Simulation summary

Calculations on Pd4S [P-421c] with HSE06 hybrid DFT yield a calculated VBM–CBM gap of 0.00 eV. With the study of doping limits (r²SCAN+rVV10, against HSE06's band edges), we obtain for Cd2Sn2As3P [C2] an n-type dopability limit below the conduction-band minimum (CBM) of -0.65 eV and a Fermi-level limit for hole doping, measured upward from the top of the valence band of -0.03 eV. With r2SCAN meta-GGA, we obtain for Sc₂ZrMoN₄ [P1̄] a formation enthalpy of -1.72 eV atom⁻¹. Calculations on GaTi₈N₄ [I4/m] with r2SCAN meta-GGA yield a density ρ of 5.20 g/cm³, an energy above the convex hull of competing phases of 49 meV atom⁻¹, a cohesive energy of 5.96 eV atom⁻¹ and an electronic density of states at the Fermi level N(EF) of 0.51 per eV per atom. With r²SCAN+rVV10, we obtain for LiIn₅Se₈ [P4̄2m] a cell volume per atom of 28.0 Å³ per atom. With r²SCAN+rVV10, we obtain for Pb2Sc5Zr2N6 [P63/mmc] a calculated VBM–CBM gap of 0.00 eV. Calculations on the (120) surface of CsPd2Rh2O8 [P42/m] with r2SCAN meta-GGA yield an E_surf of 1.11 J m-2. Calculations on Hf2FeCo5B2 [P4/mbm] with r2SCAN meta-GGA yield a largest atomic magnetic moment of 3.13 Bohr magnetons, a volume magnetization μ0M of 0.72 T, a modulus of the electron spin polarization P(EF) of 89 % and a magnetic energy difference ΔE = E_other − EFM (lowest-energy other order) of 28 meV per magnetic atom.